Crystal; System; Method; Remark; Result
N(CH3)2 adsorbed on Si-terminated tetragonal MoSi2(112) precovered with 2.4 N(CH3)2 per nm²; 1.24 nm² cell; rev-vdW-DF2; -; "net QTAIM charge on the adsorbate -0.76 e; work function change upon adsorption, ΔΦ -0.09 eV; maximum harmonic vibrational wavenumber of the adsorbate 2996 cm-1"
SiCl4 on clean MgO(100); coverage 0.71 per nm², intact; r2SCAN+rVV10; a bond of the surface opens; "net atoms-in-molecules (Bader) charge on the adsorbate -0.14 e; adsorption-induced vacuum level shift 0.94 eV"
OH adsorbed on amorphous Al2O3 with 7.2 F per nm²; coverage 0.90 per nm², intact; r2SCAN+rVV10; "one small patch, and a learned potential made the glass; the surface is metastable, as it has a lower form"; "net atoms-in-molecules (Bader) charge on the adsorbate -0.86 e; adsorption-induced vacuum level shift -0.42 eV; adsorbate spin magnetic moment from Hirshfeld partitioning (absolute value) 0.01 μ_B"
O-adsorbed freestanding monolayer MoSe2; coverage 0.66 per nm²; r2SCAN+rVV10; -; "net atoms-in-molecules (Bader) charge on the adsorbate -1.13 e; adsorption-induced vacuum level shift 0.00 eV; adsorbate spin magnetic moment from Hirshfeld partitioning (absolute value) 0.00 μ_B"
Rh(acac) adsorbed on Si-terminated MnP-type RhSi(011) (axes b < a < c); acac: acetylacetonate; rev-vdW-DF2; -; "net QTAIM charge on the adsorbate -1.62 e; work function change upon adsorption at one adsorbate per 1.58 nm² -0.39 eV; maximum harmonic vibrational wavenumber of the adsorbate 3058 cm-1"
Cl2 adsorbate on a dried a-SiO2 slab with strained, exposed Si and 1.4 free OH groups/nm²; coverage 0.69 per nm², intact; r2SCAN+rVV10; "one small patch, and a learned potential made the glass; the surface is metastable, as it has a lower form"; "net atoms-in-molecules (Bader) charge on the adsorbate -0.05 e; adsorption-induced vacuum level shift 0.08 eV"
CCHCHCCO on Rh(211); -; rev-vdW-DF2; -; "net QTAIM charge on the adsorbate -0.74 e; work function change upon adsorption at one adsorbate per 1.07 nm² 0.04 eV; maximum harmonic vibrational wavenumber of the adsorbate 3038 cm-1"
atomic H on H-precovered Ru(0001) (10.1 H/nm²); 1.59 nm² cell; rev-vdW-DF2; the search may have missed a lower arrangement of the layer; "net QTAIM charge on the adsorbate -0.24 e; work function change upon adsorption, ΔΦ 0.00 eV; maximum harmonic vibrational wavenumber of the adsorbate 1140 cm-1"
H* on Mo(110) with 14.3 pre-adsorbed Si* per nm²; 1.75 nm² cell; rev-vdW-DF2; the surface itself rearranges; "net QTAIM charge on the adsorbate -0.61 e; work function change upon adsorption, ΔΦ 0.03 eV; maximum harmonic vibrational wavenumber of the adsorbate 2019 cm-1"
AlMe2Cl adsorbed on hydroxylated monoclinic HfO2(-111), with 2.3 terminal OH, 2.3 bridging OH and 2.3 H2O per nm²; coverage 0.76 per nm², intact; r2SCAN+rVV10; a bond of the surface opens; "net atoms-in-molecules (Bader) charge on the adsorbate 0.06 e; adsorption-induced vacuum level shift 0.17 eV"
Ta(NH3)Cl4* on the N-terminated ε-TaN(10-11) surface; -; rev-vdW-DF2; some starts fell apart, so it may be short-lived; "net QTAIM charge on the adsorbate -0.71 e; work function change upon adsorption at one adsorbate per 1.12 nm² -0.64 eV; maximum harmonic vibrational wavenumber of the adsorbate 3449 cm-1"
O adatom on W(110); -; rev-vdW-DF2; -; "net QTAIM charge on the adsorbate -1.12 e; work function change upon adsorption at one adsorbate per 1.14 nm² 0.02 eV; maximum harmonic vibrational wavenumber of the adsorbate 505 cm-1"
AlH3Cl adsorbed on Co(0001); -; rev-vdW-DF2; -; "net QTAIM charge on the adsorbate 0.18 e; work function change upon adsorption at one adsorbate per 0.85 nm² 0.36 eV; maximum harmonic vibrational wavenumber of the adsorbate 1666 cm-1"
CH3CH(CH3)O* on Si-terminated C54-TiSi2(111); -; rev-vdW-DF2; -; "net QTAIM charge on the adsorbate -0.82 e; work function change upon adsorption at one adsorbate per 1.36 nm² -0.54 eV; maximum harmonic vibrational wavenumber of the adsorbate 3020 cm-1"
acetylacetone (enol) adsorbed on bare CoSi2(111), ending in a Si-Co-Si trilayer; coverage 0.91 per nm², intact; r2SCAN+rVV10; -; "net atoms-in-molecules (Bader) charge on the adsorbate -1.04 e; adsorption-induced work function change -1.11 eV"
AlMe3 adsorbed on bare hexagonal La2O3(0001); coverage 0.83 per nm², intact; r2SCAN+rVV10; -; "net atoms-in-molecules (Bader) charge on the adsorbate 0.02 e; adsorption-induced vacuum level shift 0.43 eV"
Si2H6/O-terminated TiN(111), the O filling every site of the would-be next N layer; coverage 1.08 per nm², intact; r2SCAN+rVV10; "an idealized termination; at best metastable, as a reacted form is lower in r2SCAN+rVV10; some Bader basins are ill defined"; net atoms-in-molecules (Bader) charge on the adsorbate 0.02 e
Hf(HCl)(NH) on the mixed hafnium/nitrogen-terminated HfN (100) surface; -; rev-vdW-DF2; "the program warned about an electronic state; some starts fell apart, so it may be short-lived"; "net QTAIM charge on the adsorbate -0.49 e; work function change upon adsorption at one adsorbate per 1.03 nm² 0.19 eV; maximum harmonic vibrational wavenumber of the adsorbate 3398 cm-1"
GaMe2(OiPr) adsorbed on bare Cu(111); coverage 0.67 per nm², intact; r2SCAN+rVV10; -; "net atoms-in-molecules (Bader) charge on the adsorbate -0.22 e; adsorption-induced work function change -0.49 eV"
HCOOH adsorbed on Si(111), with one CH3 on each top Si atom; coverage 0.87 per nm², intact; r2SCAN+rVV10; -; "net atoms-in-molecules (Bader) charge on the adsorbate -0.02 e; adsorption-induced vacuum level shift -0.05 eV"
CH2C(CH)O/NiSi2(111) (Si-terminated); -; rev-vdW-DF2; -; "net QTAIM charge on the adsorbate -2.02 e; work function change upon adsorption at one adsorbate per 1.15 nm² -0.22 eV; maximum harmonic vibrational wavenumber of the adsorbate 3048 cm-1"
CH2CH2CH2C adsorbed on Ir(211); -; rev-vdW-DF2; -; "net QTAIM charge on the adsorbate -0.38 e; work function change upon adsorption at one adsorbate per 1.09 nm² -0.73 eV; maximum harmonic vibrational wavenumber of the adsorbate 2968 cm-1"
Si2 on Al-terminated θ-CuAl2(001); -; rev-vdW-DF2; some starts fell apart, so it may be short-lived; "net QTAIM charge on the adsorbate -2.00 e; work function change upon adsorption at one adsorbate per 1.46 nm² 0.33 eV; maximum harmonic vibrational wavenumber of the adsorbate 315 cm-1"
NH3 adsorbed on fluorinated anatase TiO2(001), with 4.7 terminal F per nm²; coverage 0.78 per nm², intact; r2SCAN+rVV10; the real surface's reconstruction is left out; "net atoms-in-molecules (Bader) charge on the adsorbate 0.15 e; adsorption-induced vacuum level shift -0.87 eV"
Si adsorbed on the Al-terminated γ-TiAl(110) surface; -; rev-vdW-DF2; -; "net QTAIM charge on the adsorbate -1.38 e; work function change upon adsorption at one adsorbate per 1.37 nm² 0.16 eV; maximum harmonic vibrational wavenumber of the adsorbate 256 cm-1"
Si(CH3)2(N(C(CH3)(NCH3))(CH3))(ads) on nickel (111); -; rev-vdW-DF2; -; "net QTAIM charge on the adsorbate 0.07 e; work function change upon adsorption at one adsorbate per 0.85 nm² -1.87 eV; maximum harmonic vibrational wavenumber of the adsorbate 3081 cm-1"
SiHCH2CHCH2 adsorbed on Ni/Si-terminated NiSi(111); -; rev-vdW-DF2; the surface itself rearranges; "net QTAIM charge on the adsorbate -1.00 e; work function change upon adsorption at one adsorbate per 1.16 nm² -0.41 eV; maximum harmonic vibrational wavenumber of the adsorbate 2989 cm-1"
Sc(cyclo[CCHCHCHCH])Cp2 adsorbed on Al/Sc-terminated Al3Sc(111); -; rev-vdW-DF2; the surface itself rearranges; "net QTAIM charge on the adsorbate -1.25 e; work function change upon adsorption at one adsorbate per 2.03 nm² -0.58 eV; maximum harmonic vibrational wavenumber of the adsorbate 3144 cm-1"
Cp adsorbed on Al/Ni-terminated NiAl(110) precovered with 3.7 I per nm²; 1.64 nm² cell; rev-vdW-DF2; -; "net QTAIM charge on the adsorbate -0.90 e; work function change upon adsorption, ΔΦ -0.20 eV; maximum harmonic vibrational wavenumber of the adsorbate 3094 cm-1"